First-principles data

## AgCNS (Pnnm), +1.5% biaxial strain in the (001) plane
HSE06 results
longest C–X distance (X = first-shell neighbor): 1.158 angstrom
ε_zz (z normal to the (001) plane): -0.811 %